First-principles data

baddeleyite (ZrO2), (La_Zr–Ge_Zr) defect complex, charge 0, spin 1/2, about C1 symmetry, nucleus: O with 1 Ge at 1.87 Å, 1 O at 2.15 Å, 1 Zr at 2.17 Å and 1 La at 2.52 Å, 2.15 Å from the atom with the most spin by HSE06 (remark: a lower, rearranged state exists) -> local p-channel spin population (PAW-sphere projection) 0.352 electrons